Computed values

Within DFT (PBEsol), the (110) V3Fe2 surface in P4/mmm, No. 123 (slab thickness = 8.1 Å) (remark: doubtful) is found to have a maximum local spin moment of 0.380 μB.

Within HSE06 hybrid DFT, Bi-site Ru in SrBi2O6 in P-31m, No. 162 (25% Ru doping) (remark: doubtful: differences from other cells or methods may come from unequal k-meshes, smearings or other settings) is found to have a maximum local spin moment of 1.801 μB.

Within HSE06 hybrid DFT, the (100) Cu2MnSiS4 surface in I-42m, No. 121 (slab thickness = 5.3 Å) is found to have a maximum local spin moment of 4.207 μB.

Within rVV10, MnC6N6H8O2 in C2/m is found to have a maximum local spin moment of 4.293 μB.